Computed values

PBEsol predicts that AlCuAg (space group I4mm) (pressurized to 16 GPa) has a D(E) averaged from about 0.2 eV below to about 0.2 eV above E$_F$ of 0.211 states/eV per atom and a Fermi velocity averaged over the Fermi surface of 10.94 10⁵ m/s.
r2SCAN predicts that GaInNAs (space group R3m) has a D(E) averaged from about 0.2 eV below to about 0.2 eV above E$_F$ of 0.080 states/eV per atom.
PBE gives PtCoSi2 (space group Pmc21) (+1.2% uniaxial strain along [100]) a D(E) averaged from about 0.2 eV below to about 0.2 eV above E$_F$ of 0.216 states/eV per atom, an energy relative to the unstrained structure of 0.764 meV per atom and a uniaxial stress σ (positive in tension) of 1.769 GPa.
r2SCAN gives AlCuNb$_2$ (space group Pmmm) a D(E) averaged from about 0.2 eV below to about 0.2 eV above E$_F$ of 0.562 states/eV per atom and a Fermi velocity averaged over the Fermi surface of 4.096 10⁵ m/s.